First-principles data

compound & space group & case & method & remark & result \\
\hline
indium zinc oxide (amorphous, 5 In per 1 Zn) & - & O atom (neighbours In at 2.08 Å (which has 6 O), In at 2.17 Å (6 O), In at 2.28 Å (5 O), In at 2.29 Å (6 O)), defect-free, melt-quenched sample 7, broadened by 1 eV, energy scale aligned to the experimental peak of ZnO & LAK with a full core hole on r2SCAN geometries & such values missed their lab check; a learned potential made the glass & O K-edge absorption onset at a cross section of 0.25 Mb 531.77 eV; intensity-weighted mean energy of the O K-edge absorption (528–548 eV) 538.10 eV; O K-edge XAS peak position (1st of 2 peaks) 533.4 eV; position of the 2nd of 2 oxygen K-edge absorption peaks 537.2 eV \\
Cl atom transfer from adsorbed AlHCl to the Al-terminated NiAl(100) surface, leaving AlH* & - & - & harmonic transition-state theory on r2SCAN+rVV10//rev-vdW-DF2 & the same calculation in rev-vdW-DF2 missed its lab check on barriers; an earlier saddle may be higher & log10(k$_1$/s⁻¹), forward step, T = 200 °C 8.2; log10(k$_1$/s⁻¹), forward step, T = 300 °C 8.9; log10(k$_1$/s⁻¹), forward step, T = 400 °C 9.3; log10 of the reverse rate constant in s⁻¹ at 300 °C, per site at unit coverages 6.4 \\
the gas-phase ligand exchange GaF3 + In(CH3)3 → Ga(CH3)F2 + In(CH3)2F & - & - & PBE0-D3(BJ)//ωB97X-D3(BJ) & not checked against measurements & heat of reaction ΔH at 298 K -63.3 kJ mol⁻¹ \\
the reaction CHCN* → CH* + CN* on Al/Ru-terminated RuAl(110) & - & - & optB88-vdW//rev-vdW-DF2 & the same calculation in rev-vdW-DF2 missed its lab check & transition-state energy relative to the adsorbed reactant 0.50 eV \\
freestanding (001)-oriented film of θ-phase Al$_2$O$_3$ (C2/m, 6 cation layers thick) & - & Miller indices based on a 11.8 × 2.9 × 5.6 Å unit cell, relaxed in-plane lattice constants, areas taken before relaxation, unpassivated & r2SCAN+rVV10 & this method missed its lab check & percentage change from bulk in the separation of cation layers 1 and 2 (labelled from the surface inwards, mean of upper and lower faces) 1.7 %; percentage change from bulk in the separation of cation layers 2 and 3 (labelled from the surface inwards, mean of upper and lower faces) 2.1 %; percentage change from bulk in the separation of cation layers 3 and 4 (labelled from the surface inwards, mean of upper and lower faces) 0.7 % \\
cleavage by aqueous F⁻ of the Si-N bond of Si(NH$_2$)$_2$-NH in the ring Si(NH$_2$)$_2$NH(SiH$_2$NH)$_3$, a cluster model for silicon nitride & - & 3 additional explicit water molecules, 1 M etchant, associative pathway, not the lowest path found & ωB97M-V/C-PCM//B3LYP-D4 & this method missed its lab check; ωB97M-V's Si-N barriers are far below those from measured etch rates & ΔG‡(25 °C, largest rise from reactants or any earlier minimum) 98.2 kJ mol⁻¹ \\
unsupported 3-cation-layer HfO$_2$ (210) slab cleaved from the antipolar Pbca phase & - & orientation given in the axes of a 10.0 × 5.2 × 5.0 Å cell, both faces clean & r2SCAN+rVV10 & not checked against measurements; it may have no barrier to the lower form; only metastable; the k-mesh can miss a band edge & χ (from bulk CBM, face with higher E$_{vac}$) 1.46 eV \\
clean Si(001)-(2×1) with one subsurface As atom just below the reaction site & - & reaction SiH2Cl2(g) → SiHCl2* + H* (dissociative adsorption) at the two atoms of one dimer (bare Si and bare Si), A = 2.36 nm² per surface cell & transition-state theory on r2SCAN+rVV10 & this method missed its lab check on barriers & common logarithm of the rate constant in s⁻¹ for the adsorbed reactant to cross the barrier at 400 °C 9.3; common logarithm of the rate constant in s⁻¹ for the adsorbed reactant to cross the barrier at 600 °C 9.9 \\
monoclinic HfO$_2$(010) sandwiched between TiN(001) electrodes & - & N atom (bonded to 5 Ti at 2.04 to 2.09 Å; 2.7 Å from the defect's centre; 2.2 Å into the electrode from the electrode's outer plane) at Si on Ti's site (0.5 Å outside the electrode's outer plane) in a stack & r2SCAN ΔSCF & atoms' shifts narrowly missed their lab check; one small model of the interface; the stack has a lower, rebuilt form & N 1s BE (vs. E$_F$, calibrated to one measured line) 396.59 eV; ΔBE of N 1s (reference: mean line inside the electrode, defect absent) -0.44 eV \\
oxidative attack of HO$_2$⁻ on the Si–Si bond of the Si(SiH$_3$)(OH)$_2$–SiH$_3$ cluster model of Si in water & - & 4 more waters included explicitly, 1 mol dm⁻³ etchant, oxidation proceeds stepwise & PBE0-D3(BJ)/SMD//B3LYP-D4 & this method missed its lab check & G(reactant complex) − G(separated reactants) at 25 °C -22.2 kJ mol⁻¹; G$_{rel}$ of the 1st TS (forming Si–O bond, 25 °C, zero at separated reactants) 19.7 kJ mol⁻¹; Gibbs free energy of the intermediate (adduct) relative to the separated reactants at 25 °C 3.4 kJ mol⁻¹; G(TS2) − G(separated reactants) for Si–O bond making, Si–Si and O–O bond breaking and H transfer at 25 °C 7.0 kJ mol⁻¹; G(product complex) − G(separated reactants) at 25 °C -540.6 kJ mol⁻¹ \\
diamond cubic Si & Fd-3m & Bi on Si's site next to C on Si's site, charge 0, spin 1/2, about C3v symmetry, nucleus: Si with 4 Si at 2.35 to 2.36 Å, 8.14 Å from the atom with the most spin, mean of 3 alike & DD-PBE0 on HSE06 geometries & the isotropic part lacks core polarization & isotropic part of the ²⁹Si hyperfine tensor -18.3 MHz; anisotropic ²⁹Si hyperfine constant b (A∥ = a + 2b) -1.19 MHz \\
monoclinic ZrO2 & P21/c & Er on Zr's site & DD-RSH-CAM & - & shortest Er–O separation, defect charge +2 2.18 angstrom; distance of the Er atom from the lattice site, charge +2 0.17 angstrom; shortest Er–O separation, defect charge +1 2.18 angstrom; distance of the Er atom from the lattice site, charge +1 0.21 angstrom \\
HfZrO$_4$ (HZO) & No. 7 & $\mathrm{Y_{Zr}}$–$\mathrm{H_{i}}$ center, polar orthorhombic phase, Hf and Zr in alternate (001) planes, charge +1, spin 1/2, about C1 symmetry, nucleus: O with 2 Hf at 2.10 to 2.15 Å, 1 O at 2.34 Å and 1 Y at 2.40 Å, with the most spin & PBEsol on HSE06 geometries & a lower, rearranged state exists & ¹⁷O isotropic hyperfine coupling constant -27.5 MHz; ¹⁷O dipolar hyperfine coupling T (A∥ = a$_{iso}$ + 2T) -69.0 MHz; ¹⁷O quadrupole coupling constant -6.90 MHz; Voronoi spin population of the atom 0.454 electrons \\
zincblende boron arsenide & - & $\mathrm{C_{As}}$–$\mathrm{Si_{B}}$ center, charge 0, C3v symmetry, local vibrational mode: the highest of 9 & PBEsol at r2SCAN's lattice & - & vibrational wavenumber in the harmonic approximation using a cell with 64 sites and a single k point 744 cm⁻¹ \\
Al(acac)I adsorbed on Al-terminated Ni2Al3(10-11) & - & acac: acetylacetonate & r2SCAN+rVV10//rev-vdW-DF2 & the same calculation in rev-vdW-DF2 missed its lab check & ΔE$_f$ (vs. Al(s), CH$_4$(g), H$_2$O(g), HI(g), H$_2$(g)) 0.48 eV \\
vacancy-compensated Mg-doped wurtzite AlN (Mg on 6.25% of cation sites, vacancies on 2.08% of N sites) & - & fully relaxed, one Al$_{45}$Mg$_3$N$_{47}$ SQS, uniform switching through the layered hexagonal (P6_3/mmc) structure & r2SCAN+rVV10 & not checked against measurements & ferroelectric switching barrier 168.2 meV per formula unit; E$_{reversed}$ − E$_{initial}$ (dopants fixed in place) 2.6 meV per formula unit \\
NbN & Fm-3m & in shear on (110) along [001], other stresses relaxed & r²SCAN & in r2SCAN the structure is unstable, or nearly so, even before it's strained & energy increase ΔE relative to the unsheared crystal at 1.4% shear strain 0.4 meV atom⁻¹; energy increase ΔE relative to the unsheared crystal at 3.5% shear strain 2.8 meV atom⁻¹; energy increase ΔE relative to the unsheared crystal at 7% shear strain 12.2 meV atom⁻¹; energy increase ΔE relative to the unsheared crystal at 10.5% shear strain 28.2 meV atom⁻¹; energy increase ΔE relative to the unsheared crystal at 14% shear strain 49.3 meV atom⁻¹; energy increase ΔE relative to the unsheared crystal at 14.9% shear strain 55.0 meV atom⁻¹ \\
F diffusion along the Σ9 (221)[1-10] symmetric tilt grain boundary in fcc Rh & - & - & r²SCAN & this method missed its lab check & diffusion activation energy along [1$\bar{1}$0], including any defect formation 0.53 eV; diffusion activation energy along [11$\bar{4}$], including any defect formation 2.14 eV; activation energy difference relative to bulk diffusion, along the easiest direction -1.93 eV; E$_a$,gb(min) − E$_a$,bulk + ΔE$_{seg}$ -3.16 eV \\
BaZrO$_3$ (perovskite, 8 f.u.) with 1 Ga-for-Zr and 1 Nb-for-Zr substitutions & - & most stable ordering identified (C2/m), optimized at zero stress & r2SCAN+rVV10 & not checked against measurements; its symmetry isn't settled & ⟨Ba–X⟩ bond length 2.937 angstrom; shortest bond distance involving barium 2.880 angstrom; effective coordination number of Ba 11.9; maximum displacement of barium atoms from their ideal sites 0.07 angstrom; ⟨Zr–X⟩ bond length 2.090 angstrom; shortest bond distance involving zirconium 2.059 angstrom \\
C (carbon) & No. 227 & $\mathrm{O_{C}}$–$\mathrm{O_{C}}$ center, charge -1, spin 1/2, about Cs symmetry, nucleus: O with 2 C at 1.38 Å, part of the defect, 2.04 Å from the atom with the most spin & HSE & - & oxygen-17 hyperfine interaction tensor eigenvalue closest to zero -146 MHz; ¹⁷O principal hyperfine coupling constant (middle by magnitude) -147 MHz; principal component of A(¹⁷O) with the largest absolute value -195 MHz; core contribution to the ¹⁷O Fermi contact term 10.7 MHz \\
initial complex formed between MoCl$_4$ and SiHCl$_3$ in the gas phase before the oxidative-addition step that yields MoH(SiCl$_3$)Cl$_4$ & - & 2S+1 = 3 & ωB97X-D3(BJ) & - & S − S(separated reactants) at 298 K and 1 bar -149.7 J/(mol K); length of the additional Mo-Cl bond between the two reactants 2.74 angstrom; Mayer bond order of the extra molybdenum–chlorine bond connecting the two reactant fragments 0.32; Σq_Hirshfeld (atoms of reactant 1) -0.12 e; net spin population on the first reactant fragment 1.98 \\
clean β-Si$_3$N$_4$(0001) surface & - & Cl atom (bonded to Si of the surface) of reacted SiHCl3 (split into Cl2HSi (on N and Si) and Cl (on Si)), adsorbate coverage of 0.67 per nm² & r2SCAN ΔSCF on r2SCAN+rVV10 geometries & not checked against measurements; the surface is metastable, as it has a lower form; other products may be lower & Cl 2p3/2 binding energy shift relative to Cl bonded to Si in gas-phase SiHCl$_3$ -1.55 eV; initial-state term of ΔE$_B$(Cl 2p3/2) relative to Cl attached to Si in SiHCl$_3$ gas -0.22 eV; final-state effect on the Cl 2p3/2 core-electron binding energy shift from Cl bonded to Si in gaseous SiHCl$_3$ -1.33 eV \\
Hf-doped α-Ga$_2$O$_3$ (space group R-3c), 1.56% Hf on the Ga sublattice, 6.5×10²⁰ cm⁻³ & - & neutral dopants in a periodic supercell, undoped r2SCAN lattice parameters & r²SCAN & not checked against measurements & change in the Fermi level's height above the CBM on including SOC (rigid bands of the undoped host filled with as many electrons) 0.000 eV \\
B1 lead(II) selenide & - & $\mathrm{Te_{Se}}$ & DD-RSH-CAM & this method missed its lab check & only stable charge state q 0.00 e \\
oxygen-vacancy–fluorine complex near the interface of m-HfO$_2$(001) grown on a-SiO$_2$ & - & at a depth of 0.6 Å in amorphous SiO$_2$ from interface 1 & HSE & one site in one model; shallow levels aren't counted; includes a wider rearrangement of the stack; its depth differs with its charge & q$_{stable}$ at E$_F$ = E$_{VBM}$ of monoclinic HfO$_2$ 1 e; q$_{stable}$ (E$_F$ at CBM of m-HfO$_2$) -1 e \\
GaP (gallium(III) phosphide) & - & $\mathrm{Ge_{P}}$, charge 0, spin 1/2, about C1 symmetry, nucleus: P with 4 Ga at 2.35 to 2.37 Å, 3.91 Å from the atom with the most spin & DD-PBE0 on HSE06 geometries & sensitive to the k-mesh & Voronoi spin population of the atom 0.046 electrons \\
Ti(OiPr)4 adsorbed on chlorinated rutile TiO2(110), with 2.6 terminal Cl and 2.6 bridging Cl per nm² & - & 0.44 intact molecules per nm² & rev-vdW-DF2//r2SCAN+rVV10 & not checked against measurements; partly dissociated, with a bond stretched by over 18%; depends on the slab's thickness; a bond of the surface opens & adsorption energy, negative when adsorption is favourable -1.37 eV \\
intermediate of the gas-phase reaction CoCp(CO)2 + Si(OH)(OSiH3)3 → Co(OH)(CO)2 + Si(OSiH3)3(cyclo[CHCHCHCHCH]) & - & singlet, with both the old and the new bonds, off the path; second reactant: a molecular model of a lone silanol; surface modeled: silica & PBE0-D3(BJ)//ωB97X-D3(BJ) & not checked against measurements & relative enthalpy ΔH at 298 K (isolated reactants taken as zero) 183.8 kJ mol⁻¹ \\
the aqueous half-reaction [Co(C2O4)(H2O)4]⁺ + e⁻ ⇌ [Co(C2O4)(H2O)4] & - & ligand, in any protonation state: oxalate & ωB97M-V/SMD//B3LYP-D4 with no outer waters and a literature proton hydration energy & this method missed its lab check; the method's mean absolute error on like measurements is 0.49 V & E°_red (vs. SHE) 1.99 V \\
the aqueous equilibrium [Ru(C3H4N2)2(H2O)4]³⁺ ⇌ [Ru(C3H4N2)2(OH)(H2O)3]²⁺ + H⁺ & - & ligand, in any protonation state: imidazole & PBE0-D3(BJ)/SMD//B3LYP-D4 with no outer waters and a literature proton hydration energy & the same calculation in ωB97M-V/SMD missed its lab check; the method's mean absolute error on like measurements is 4.1 log units & acid dissociation constant (pKa) at 25 °C -3.9 \\
the transition state for diffusion of N into the Si-terminated C49-TiSi2(021) surface & - & axes a < c < b, 1.2 N atoms/nm², between its most stable site up to 2.37 Å deep and that 2.37 to 4.73 Å deep & rev-vdW-DF2 & the real surface would probably be partly covered by its own adatoms & lower frequency of the two N modes orthogonal to the reaction coordinate in a rigid host 502 cm⁻¹; higher of the two N vibrational frequencies perpendicular to the path (host atoms fixed) 748 cm⁻¹ \\
2H-molybdenum ditelluride & No. 194 & $\mathrm{Au_{i}}$ & DD-RSH-CAM & a lower state may be missing; a charge may not be stable; this method missed its lab check on levels & zero-phonon transition energy for hole capture by the q = 0 defect 0.89 eV; relaxation energy E$_{rel}$ (hole capture, initial charge 0) 0.15 eV; free-to-bound emission peak (radiative hole capture, initial q = 0) 0.74 eV; emission FWHM at 300 K for hole capture in charge state 0 0.21 eV \\